AuSbS2 [P4mm], uniaxial strain ∥ [110]: +2.4%; PBE+D3(BJ); average DOS within approximately ±0.2 eV of the Fermi level 0.231 states/eV per atom; average v_F 10.46 10⁵ m/s; uniaxial stress σ (positive in tension) 3.039 GPa
YSc2N3 [I4/mmm]; AM05; average DOS within approximately ±0.2 eV of the Fermi level 0.027 states/eV per atom
Zr2NbO6 [P-3m1], ε_biax = +1% in the (0001) plane; DFT-PBE; average DOS within approximately ±0.2 eV of the Fermi level 0.665 states/eV per atom; energy relative to the unstrained structure 1.711 meV atom⁻¹; mean in-plane stress (negative in compression) 2.507 GPa
CaPd2P2 [I4/mmm], biaxially strained by +3% in the (001) plane, cell otherwise fixed; DFT-PBE; average DOS within approximately ±0.2 eV of the Fermi level 0.367 states/eV per atom
SiC [Cm]; PBE+D4; average DOS within approximately ±0.2 eV of the Fermi level 0.147 states/eV per atom
Mn2NiCuSb2 [R3m], +1.6% uniaxial strain along [0001]; DFT (LDA); average DOS within approximately ±0.2 eV of the Fermi level 0.470 states/eV per atom; spin polarization near E_F -14.86 %; maximum spin magnetic moment on a single atom 3.667 Bohr magnetons
Cu2NiSn [Amm2], biaxially strained by +2% in the (001) plane, cell otherwise fixed; DFT-PBEsol; average DOS within approximately ±0.2 eV of the Fermi level 0.450 states/eV per atom; energy relative to the unstrained structure 10.05 meV atom⁻¹; mean in-plane stress (negative in compression) 5.976 GPa
ordered In0.5Al0.5 [R-3m], P = 4 GPa; RPBE; average DOS within approximately ±0.2 eV of the Fermi level 0.409 states/eV per atom; average v_F 14.24 10⁵ m/s
TiNb3Ru4 [P4/mmm], -3.6% biaxial strain in the (001) plane; DFT-r2SCAN; average DOS within approximately ±0.2 eV of the Fermi level 0.935 states/eV per atom
MnGeSe3 [R3]; DFT-PBE (remark: not the ground state); average DOS within approximately ±0.2 eV of the Fermi level 0.667 states/eV per atom; maximum spin magnetic moment on a single atom 3.105 Bohr magnetons
Au5Sn [R32], uniaxial strain ∥ [11-20]: +2%; DFT-PBE; average DOS within approximately ±0.2 eV of the Fermi level 0.291 states/eV per atom; energy relative to the unstrained structure 1.014 meV atom⁻¹; uniaxial stress σ (positive in tension) 0.985 GPa
ordered BaSi1.5Ge0.5 [Imm2], uniaxial strain ∥ [010]: +3%; DFT-r2SCAN; average DOS within approximately ±0.2 eV of the Fermi level 0.307 states/eV per atom